Computed values

LAK on r2SCAN geometries run on amorphous oxide with a metal composition of In:Ga:Zn = 2:1:1, O atom (bonded to 3 In and 1 Ga; 3.07 Å from the defect) at an O vacancy (charge 0; the missing O was bonded to 2 Ga and 1 Zn; nearest metals Zn at 1.5 Å, Ga at 1.6 Å, Ga at 2.3 Å, Ga at 2.5 Å and Ga at 3.4 Å) (remark: such values missed their lab check; a learned potential made the glass) finished: ¹⁷O C_Q = 1.86 MHz
HSE06 on r2SCAN geometries run on amorphous oxide with a metal composition of In:Ga:Zn = 3:2:1, O atom (bonded to 3 In and 1 Ga at 2.00 to 2.23 Å), defect-free, quenched sample 2 (remark: such values missed their lab check; a learned potential made the glass) finished: ¹⁷O C_Q = -2.53 MHz
LAK on r2SCAN geometries run on a-InGaZnO₄ (cooling rate 270 K/ps), O atom (bonded to 1 In, 1 Ga and 1 Zn; 2.60 Å from the defect) at an O vacancy holding two H (charge 0; as two H on metals; the missing O was bonded to 2 In, 1 Ga and 1 Zn; nearest metals Ga at 1.8 Å, In at 2.2 Å, In at 2.3 Å, Zn at 2.3 Å and In at 3.6 Å) (remark: such values missed their lab check; a learned potential made the glass) finished: ¹⁷O C_Q = 4.63 MHz
HSE06 on r2SCAN geometries run on amorphous indium zinc oxide with an atomic In:Zn ratio of 1:3, O atom (bonded to 4 Zn at 1.99 to 2.13 Å), defect-free, quenched sample 1 (remark: such values missed their lab check; a learned potential made the glass; the sign means little, as η is near 1) finished: ¹⁷O C_Q = 2.84 MHz
HSE06 on r2SCAN geometries run on amorphous oxide with a metal composition of In:Ga:Zn = 5:1:3, O atom (bonded to 4 In; 3.02 Å from the defect) at an O vacancy (charge +2; the missing O was bonded to 2 In and 1 Zn; nearest metals Zn at 2.2 Å, In at 2.3 Å, In at 2.7 Å, Zn at 3.2 Å and In at 3.3 Å) (remark: such values missed their lab check; a learned potential made the glass) finished: ¹⁷O C_Q = -3.33 MHz
r²SCAN run on amorphous oxide with a metal composition of In:Ga:Zn = 10:1:1, O atom (bonded to 4 In at 2.14 to 2.23 Å), defect-free, quenched sample 1 (remark: such values missed their lab check; a learned potential made the glass) finished: ¹⁷O C_Q = 2.15 MHz, ηQ = 0.78
HSE06 on r2SCAN geometries run on amorphous In-Ga-Zn oxide (In:Ga:Zn = 4:2:3), O atom (bonded to 3 In; 3.66 Å from the defect) at interstitial H (charge -1; as a hydroxyl; nearest metals Ga at 2.2 Å, Zn at 2.2 Å, Ga at 2.5 Å, Zn at 2.6 Å and In at 3.1 Å) (remark: such values missed their lab check; a learned potential made the glass; metals trap two of the electrons, and in HSE06 such forms are almost never as stable as charge +1; includes a lasting rearrangement of the glass) finished: ¹⁷O C_Q = 5.43 MHz
r²SCAN run on amorphous oxide with a metal composition of In:Ga:Zn = 3:1:1, O atom (bonded to 3 In and 1 Zn; 3.36 Å from the defect) at an O vacancy holding two H (charge +2; as one H on metal and a hydroxyl; the missing O was bonded to 2 In and 2 Zn; nearest metals In at 2.0 Å, Zn at 2.2 Å, In at 2.4 Å, Zn at 2.7 Å and Zn at 3.1 Å) (remark: such values missed their lab check; a learned potential made the glass; the sign means little, as η is near 1) finished: ¹⁷O C_Q = -2.15 MHz, ηQ = 0.91